Calculated properties

A B substitutional on Si neighboring interstitial C in 4H-SiC (4H polytype, charge 0, spin 1/2, on the hexagonal site of Si, about Cs symmetry, nucleus: C with 1 B at 1.46 Å and 2 C at 1.52 Å, part of the defect and with the most spin) was studied in DD-PBE0 on HSE06 geometries, where its isotropic ¹³C hyperfine coupling constant equals 74.1 MHz, its ¹³C anisotropic hyperfine parameter b (A∥ = a + 2b) equals 59.0 MHz and its atomic spin population (Voronoi partitioning) equals 0.569 electrons.

Within r2SCAN on HSE06 geometries, substitutional Mg in C in Fd-3m (charge -1, spin 1/2, about C3v symmetry, nucleus: C with 3 C at 1.48 to 1.49 Å and 1 Mg at 1.88 Å, with the most spin) (remark: in a test radical the isotropic part was over 25% off the all-electron value) is found to have an isotropic ¹³C hyperfine coupling constant of 101 MHz and a ¹³C anisotropic hyperfine parameter b (A∥ = a + 2b) of 62.5 MHz.

Within DD-PBE0 on HSE06 geometries, a C substitutional on Si neighboring interstitial H in alpha-quartz SiO2 in P3221 (charge 0, spin 1/2, about C1 symmetry, nucleus: C with 3 O at 1.33 to 1.38 Å, part of the defect and with the most spin) (remark: this charge is never the stable one) is found to have an isotropic ¹³C hyperfine coupling constant of 501 MHz, a ¹³C anisotropic hyperfine parameter b (A∥ = a + 2b) of 73.3 MHz and an atomic spin population (Voronoi partitioning) of 0.691 electrons.

A C substitutional on Si neighboring a missing N atom in β-Si3N4 (charge 0, spin 1/2, on the N site with 3 Si at a mean 1.73 Å, about Cs symmetry, nucleus: C with 3 N at 1.45 to 1.46 Å, part of the defect and with the most spin) was studied in r2SCAN on HSE06 geometries (remark: in a test radical the isotropic part was over 25% off the all-electron value), where its isotropic ¹³C hyperfine coupling constant equals 302 MHz and its ¹³C anisotropic hyperfine parameter b (A∥ = a + 2b) equals 73.5 MHz.